Calculated properties

We ran HSE06+SOC on electrons as charge carriers in PtGeS3 (C2/m, No. 12) and found that its maximum power factor per unit relaxation time (PF/τ) for Seebeck magnitudes ≥ 100 μV/K at 300 K is 2.5 ×10¹⁰ W/(m K² s) and its maximum power factor per unit relaxation time (PF/τ) for Seebeck magnitudes ≥ 100 μV/K at 600 K is 7.1 ×10¹⁰ W/(m K² s).